Simulation summary

formula	space group	case	method	remark	result
NaAu<sub>3</sub>ZrTe<sub>4</sub>	P-43m	neutral zirconium-on-sodium antisite defect, cell size N<sub>atoms</sub> = 36	HSE	doubtful	computed widest band gap in the vicinity of the Fermi level 0.504 eV; total magnetic moment per cell 3 μB; highest spin moment of any atom 1.000 μB
HfB<sub>12</sub> (001)	Fm-3m	thickness t = 11.0 Å	GGA-PBEsol	-	surface energy γ 3.9 J m⁻²